Computed values

- Sn(100) on TaN(001) (rock salt structure): r2SCAN+rVV10 wetting angle θ 0 °, interfacial separation 2.71 Å